Computed values

formula & symmetry & system & functional & result \\
\hline
Sr2ScRuO6 & I4/m & - & HSE06 & theoretical least direct gap 2.33 eV \\
Li3MoIr3 & P3m1 & no spin & r2SCAN & volume 14.5 Å³ per atom \\
orthorhombic InTaO$_4$ & No. 63 & - & PBE & net magnetic moment 0.00 μB per atom \\
orthorhombic SrHf$_2$O$_4$F$_2$ & No. 60 & - & r2SCAN+rVV10 & theoretical band gap 4.73 eV \\
orthorhombic KMn$_2$O$_3$ & No. 36 & - & r2SCAN+U & volume 15.2 Å³ per atom \\
Zr4Re5Tc3 & P-6m2 & - & r2SCAN & density 12.76 g/cm³; energy above competing phases 4 meV/atom; cohesive energy 6.99 eV/atom; states at Fermi level 0.81 per eV per atom \\
orthorhombic Fr$_3$NiCl$_5$ & No. 63 & - & r2SCAN+U & largest atomic moment 1.67 μB; magnetisation 0.00 T; lead of parallel spins over the best other order -6 meV per magnetic atom \\
orthorhombic BaAu$_2$SnSe$_4$ & No. 23 & - & r2SCAN+rVV10 & formation energy -0.80 eV per atom \\
tetragonal Ti$_5$Al$_3$ & No. 139 & (101)-oriented surface & r2SCAN & surface energy 2.15 J/m² \\
monoclinic Ba$_2$Bi$_2$O$_5$ & No. 12 & - & r2SCAN & net magnetic moment 0.00 μB per atom \\
rhombohedral RbTaF$_6$ & No. 148 & - & r2SCAN & volume 16.3 Å³ per atom \\
orthorhombic TaSCl$_3$ & No. 71 & - & PBE & net magnetic moment 0.00 μB per atom \\
rhombohedral PtAu$_3$ & No. 166 & - & r2SCAN & formation energy 0.01 eV per atom \\
rhombohedral Ba$_2$TaSbO$_6$ & No. 146 & - & r2SCANh & formation energy -2.74 eV per atom \\
monoclinic Pt$_2$BrCl$_3$ & No. 4 & - & r2SCAN+rVV10 & density 6.72 g/cm³; cohesive energy 3.42 eV/atom \\
MnTa3O5 & P-1 & - & r2SCAN+U & formation energy -2.43 eV per atom \\